DFT results

| compound | space group | theory | average K-site bond length (6 nearest neighbors) [Å] |
|---|---|---|---|
| K₂Li₂ThO₄ | C2/m, no. 12 | r2SCAN meta-GGA | 2.843 |